DFT-LDA run on Ba2CuO3 [Immm] finished: DOS near EF (about ±0.2 eV) = 0.111 states/eV per atom
GGA-PBEsol run on Y3Ni2MnAl3 [P-62m], -2.25% biaxial (0001) strain at constant perpendicular cell length finished: DOS near EF (about ±0.2 eV) = 0.746 states/eV per atom, spin polarization ratio near the Fermi energy = 8.96 %, highest spin magnetic moment among all atomic sites = 2.442 μ_B, strain energy per atom = 12.15 meV per atom, mean biaxial stress (tension positive) = -4.925 GPa
HSE06 hybrid DFT run on Pb2CaB2Se6 [C2/m] finished: electron effective mass = 0.31 m₀
r2SCAN meta-GGA run on AsInO3 [Pnma] finished: transverse acoustic velocity vT in polycrystalline form = 3.112 km s⁻¹, elastic Debye temperature θD = 444.6 K
MACE-MPA-0 (machine-learned potential) run on Pt2Pd2Fe5 [C2/m] finished: bulk modulus B = 172 GPa
HSE06+D3 run on Al6Te2Se3S [P3m1], -1% biaxial strain in the (0001) plane finished: calculated band gap = 1.46 eV
r2SCAN meta-GGA run on WNi4Al [F-43m], on the lattice of WMn4Al (remark: doubtful) finished: net magnetic moment μ = 0.21 μ_B/atom
MACE-MPA-0 (machine-learned potential) run on dithallium selenide [P-3m1], keeping the In2Se lattice finished: C44 = 27.92 GPa, Voigt-Reuss-Hill Poisson ratio ν_VRH = 0.358, longitudinal sound velocity vl (polycrystalline) = 2.368 km s⁻¹, transverse acoustic velocity vT in polycrystalline form = 1.112 km s⁻¹, elastic Debye temperature θD = 121.8 K
HSE06 hybrid DFT run on dicalcium ruthenate [Cmce], at 8 GPa finished: calculated band gap = 0.00 eV
r2SCAN meta-GGA run on TiNbCo2Si4 [P-4m2] finished: E_f = -0.32 eV atom⁻¹
GGA-PBEsol run on BeSiAs2 [Amm2] (remark: without LO-TO splitting) finished: highest Γ-point phonon frequency = 584 cm⁻¹
GGA-PBEsol run on Cs2K2HfSe4 [C222] finished: E_f = -1.21 eV atom⁻¹